crystal & symmetry & functional & volume-normalized absorption cross section of a small nanosphere in water (400–700 nm) [μm²/μm³] & volume-normalized absorption cross section of a small nanosphere in water (700–1350 nm) [μm²/μm³] \\
\hline
Ta3O2 & Aem2 & r²SCAN & 12 & 2.6 \\